Calculated properties

crystal; symmetry; system; method; remark; electron affinity [eV]
CaCl2-type platinic oxide(110); -; 6.4-Å-thick slab; r2SCAN; -; 6.78
Bi2PdRuHf2(010); I-42d; 9.0-Å-thick slab; HSE06; -; 3.80
RuBa2NaO6; -; (110) slab, ~12 Å thick, outermost O replaced by N; HSE06; doubtful; 4.04
PbSr4Se5(100); I4/m; 14.7-Å-thick slab; r²SCAN+rVV10; -; 2.19
caesium iodate(110); Pmn21; 15.0-Å-thick slab; PBEsol; -; 2.84
ZrLa2CaO6(11-20); R-3; 8.9-Å-thick slab; HSE06; -; 1.45
Mn2MgCl6; C2/m; 2D form, 2-layer slab; HISS; not the ground state; 2.74
NiRb2H4(100); I4/mmm; 11.7-Å-thick slab; HSE06; -; 1.55
ordered Mg0.5Cd0.5O(001); Pmmn; 12.8-Å-thick slab; HISS; -; 3.50
cadmium diarsenide(001); P41212; 15.5-Å-thick slab; PBEsol; -; 3.54
trimagnesium dibismuthide; -; (0001) slab, ≈14-Å-thick layer; r2SCAN; -; 4.61
Zn2MgO3(11-20); P-3m1; 4.5-Å-thick slab; r²SCAN+D3(BJ); -; 4.35